Computed values

r²SCAN run on (1 1 0)-oriented AgNb3O8 surface (Ibam), outermost layer O, subsurface O and 2 O, from the bulk band edges finished: valence band maximum below the vacuum level = 7.54 eV